Calculated properties

Bi2Mg6N (space group #225) by PET-OMAD-S (machine-learned potential) → incompressibility 51 GPa